Task: estimate the PBE result for a (11-20)-oriented surface of PbSnO₂ (lead tin oxide) [R3m, no. 160] (7.6 Å film).
Answer: EA 3.22 eV

Task: estimate the PBE result for a sheet of PtS2 [P-3m1] (3 layers).
Answer: EA 4.64 eV

When GaP (cubic, F-43m) is measured, the electron affinity is 3.8 eV.
Task: estimate the WC result for wurtzite gallium monophosphide (11-20) [P6₃mc, no. 186] (7.8 Å film).
Answer: EA 3.78 eV

Task: estimate the PBE result for HfNF (001) [P-1, no. 2] (10.6 Å film).
Answer: EA 2.95 eV

Q: What does optB88-vdW give for the (11-20) surface of KLuF4 [R-3m] (7.7 Å film)?
A: The EA is 1.56 eV.

Q: What does WC give for a (11-20)-oriented surface of InGaSb₂ (indium gallium antimonide) [P3m1, no. 156] (6.7 Å film)?
A: The EA is 4.31 eV.

Q: What does PBE give for Ge₂N₂O (010) [Cmc2₁, no. 36] (11.7 Å film)?
A: The EA is 4.98 eV.

Measurements on MgO (rocksalt, Fm-3m) find an electron affinity of 0.85 eV (300 K).
Task: estimate the LDA result for rocksalt magnesium monoxide (001) (6.3 Å film).
Answer: EA 1.49 eV

Q: What does HSE06@PBE give for the (110) surface of beta-Y2Si2O7 [C2/m] (10.8 Å film)?
A: The EA is 1.78 eV.

Task: estimate the PBEsol+D3 result for a substitutional lead impurity at the indium site (Pb_In) in a sheet of InGaSe₂ (indium gallium selenide) (1 in 8) (remark: doubtful).
Answer: EA 4.40 eV

Q: What does r2SCAN give for the (001) surface of tetragonal scheelite BiVO4 [I41/a] (8.7 Å film)?
A: The EA is 5.25 eV.

Task: estimate the PBEsol result for a (001) film of ScN (about 14 Å thick, with In for the outermost Sc).
Answer: EA 4.03 eV